DFT results

## otherwise H-covered 4H-SiC(11-20), reaction C3H8(g) → CH(CH3)2* + H* (dissociative adsorption; CH(CH3)2 goes to the Si atom and H to the C atom) at two bonded surface atoms (bare Si and bare C), 1.07 nm² cell
r2SCAN+rVV10 results
TS distance between the C and Si atoms that become bonded: 2.30 Å
TS distance between the H and C atoms that become bonded: 1.59 Å
R(C-H) in the transition-state geometry, bond broken: 1.36 Å
lower limit of the transition-state imaginary frequency: 1368 1/cm